{"formula": "MgPd5Se", "sg": "P4/mmm", "xc": "r2SCAN", "E_f [eV atom⁻¹]": -0.43}
{"formula": "Pb2BaF6", "sg": "No. 71", "xc": "r2SCAN", "E_f [eV atom⁻¹]": -3.10}